Relaxed structures from a DFT study of Li on C's site in C (Fd-3m)

They can include metastable forms, forms that only their symmetry keeps from distorting, and reference structures, such as a clean host or a free molecule. Many lattices were held, and may come from another functional. Learned potentials proposed many of the starting structures, and made any amorphous part.

A supercell with the defect (215 C and 1 Li atoms, charge +1), relaxed in HSE06:
216
Lattice="0 0 10.6793 0 -10.6793 0 10.6793 0 0" pbc="T T T"
C 7.567 -10.234 0.447
C 9.343 -8.454 0.447
C 0.446 -6.675 0.445
C 7.57 -6.67 0.449
C 2.225 -4.893 0.446
C 5.788 -4.89 0.448
C 9.345 -4.894 0.446
C 0.443 -3.118 0.447
C 4.005 -3.115 0.445
C 7.564 -3.114 0.446
C 5.784 -1.334 0.444
C 9.34 -1.338 0.448
C 0.421 -10.239 0.469
C 4.004 -10.23 0.453
C 2.226 -8.456 0.453
C 5.811 -8.448 0.472
C 4.012 -6.654 0.468
C 2.218 -1.351 0.464
C 3.115 -9.344 1.339
C 6.685 -9.345 1.346
C 10.225 -9.343 1.344
C 1.334 -7.564 1.337
C 4.9 -7.56 1.345
C 8.456 -7.562 1.337
C 3.114 -5.776 1.344
C 6.676 -5.783 1.337
C 10.234 -5.784 1.335
C 1.334 -4.005 1.335
C 4.896 -4.003 1.336
C 8.455 -4.004 1.335
C 3.116 -2.231 1.341
C 6.675 -2.225 1.334
C 10.233 -2.226 1.336
C 1.331 -0.447 1.343
C 4.896 -0.445 1.336
C 8.454 -0.446 1.336
C 2.224 -10.235 2.228
C 5.787 -10.235 2.227
C 9.34 -10.235 2.229
C 0.443 -8.454 2.227
C 4.006 -8.453 2.229
C 7.57 -8.453 2.23
C 2.224 -6.672 2.227
C 5.788 -6.671 2.231
C 9.345 -6.673 2.225
C 0.444 -4.894 2.224
C 4.006 -4.89 2.229
C 7.566 -4.893 2.226
C 2.223 -3.117 2.227
C 5.786 -3.115 2.224
C 9.344 -3.115 2.225
C 0.442 -1.338 2.229
C 4.005 -1.336 2.226
C 7.565 -1.336 2.224
C 1.333 -9.344 3.115
C 4.896 -9.344 3.115
C 8.455 -9.344 3.114
C 3.115 -7.563 3.115
C 6.677 -7.563 3.117
C 10.232 -7.563 3.113
C 1.333 -5.783 3.114
C 4.896 -5.783 3.117
C 8.454 -5.784 3.115
C 3.115 -4.005 3.114
C 6.675 -4.005 3.115
C 10.234 -4.004 3.115
C 1.334 -2.226 3.115
C 4.896 -2.227 3.113
C 8.455 -2.226 3.114
C 3.115 -0.446 3.114
C 6.677 -0.447 3.113
C 10.233 -0.446 3.116
C 0.443 -10.235 4.003
C 4.006 -10.236 4.001
C 7.57 -10.236 3.999
C 2.224 -8.453 4.002
C 5.787 -8.454 4.003
C 9.339 -8.453 4
C 0.441 -6.671 4
C 4.005 -6.673 4.004
C 7.564 -6.673 4.006
C 2.223 -4.891 4.002
C 5.785 -4.895 4.006
C 9.344 -4.893 4.004
C 0.444 -3.114 4.005
C 4.006 -3.119 4.001
C 7.566 -3.116 4.004
C 2.225 -1.336 4.003
C 5.789 -1.339 3.999
C 9.345 -1.336 4.005
C 3.115 -9.345 4.89
C 6.686 -9.344 4.883
C 10.223 -9.345 4.884
C 1.329 -7.562 4.886
C 4.895 -7.565 4.894
C 8.453 -7.563 4.893
C 3.115 -5.778 4.888
C 6.674 -5.785 4.895
C 10.233 -5.783 4.893
C 1.334 -4.003 4.894
C 4.896 -4.007 4.893
C 8.454 -4.005 4.894
C 3.114 -2.234 4.885
C 6.676 -2.227 4.893
C 10.235 -2.225 4.894
C 1.334 -0.445 4.893
C 4.9 -0.45 4.884
C 8.456 -0.447 4.892
C 2.227 -10.231 5.778
C 5.812 -10.241 5.757
C 9.342 -10.235 5.782
C 4.003 -8.459 5.778
C 7.566 -8.454 5.783
C 0.418 -8.449 5.759
C 2.216 -6.657 5.764
C 5.783 -6.676 5.786
C 9.339 -6.671 5.781
C 0.442 -4.89 5.782
C 4.004 -4.895 5.784
C 7.564 -4.895 5.784
C 2.225 -3.115 5.784
C 5.788 -3.12 5.781
C 9.345 -3.115 5.784
C 4.013 -1.357 5.76
C 0.446 -1.334 5.785
C 7.571 -1.339 5.78
C 4.916 -9.35 6.654
C 1.314 -9.341 6.656
C 8.454 -9.345 6.673
C 3.112 -7.559 6.664
C 6.675 -7.565 6.674
C 10.224 -7.561 6.67
C 1.331 -5.778 6.671
C 4.894 -5.787 6.676
C 8.453 -5.783 6.673
C 3.115 -4.005 6.674
C 6.676 -4.007 6.673
C 10.233 -4.003 6.674
C 1.336 -2.223 6.675
C 4.899 -2.233 6.67
C 8.456 -2.227 6.673
C 3.118 -0.456 6.659
C 6.685 -0.45 6.669
C 10.233 -0.445 6.674
C 4.165 -10.384 7.404
C 2.067 -8.317 7.416
C 0.437 -10.23 7.565
C 7.568 -10.236 7.563
C 5.791 -8.459 7.566
C 9.341 -8.453 7.563
C 0.422 -6.654 7.558
C 4 -6.675 7.569
C 7.565 -6.673 7.565
C 2.224 -4.893 7.564
C 5.785 -4.895 7.565
C 9.341 -4.891 7.563
C 0.445 -3.115 7.565
C 4.006 -3.117 7.564
C 7.569 -3.119 7.563
C 5.809 -1.357 7.556
C 2.23 -1.335 7.567
C 9.343 -1.336 7.564
Li 3.15 -9.337 8.419
C 6.679 -9.345 8.455
C 10.23 -9.344 8.454
C 1.32 -7.556 8.453
C 4.905 -7.559 8.457
C 8.454 -7.563 8.455
C 3.114 -5.784 8.455
C 6.682 -5.778 8.454
C 10.226 -5.777 8.455
C 1.334 -4.004 8.454
C 4.895 -4.005 8.454
C 8.455 -4.005 8.454
C 3.115 -2.225 8.454
C 6.684 -2.234 8.455
C 10.228 -2.231 8.453
C 4.91 -0.456 8.451
C 1.326 -0.448 8.455
C 8.455 -0.446 8.454
C 5.792 -10.231 9.343
C 9.341 -10.235 9.346
C 0.437 -8.457 9.343
C 7.568 -8.453 9.346
C 2.228 -6.674 9.341
C 9.343 -6.672 9.345
C 0.444 -4.894 9.344
C 4.005 -4.893 9.345
C 7.568 -4.891 9.346
C 2.224 -3.116 9.345
C 5.786 -3.115 9.344
C 9.342 -3.118 9.346
C 4.002 -1.335 9.34
C 7.566 -1.336 9.345
C 5.805 -6.656 9.353
C 0.426 -1.351 9.351
C 2.082 -10.358 9.487
C 4.154 -8.317 9.502
C 8.454 -9.344 10.236
C 3.117 -7.555 10.249
C 6.684 -7.561 10.24
C 10.232 -7.564 10.235
C 1.335 -5.785 10.234
C 4.898 -5.778 10.239
C 8.456 -5.782 10.236
C 3.115 -4.004 10.235
C 6.676 -4.003 10.235
C 10.234 -4.005 10.235
C 1.332 -2.229 10.237
C 4.894 -2.223 10.233
C 8.454 -2.226 10.235
C 3.114 -0.447 10.243
C 6.676 -0.445 10.235
C 10.226 -0.447 10.239
C 1.318 -9.346 10.251
C 4.914 -9.34 10.255
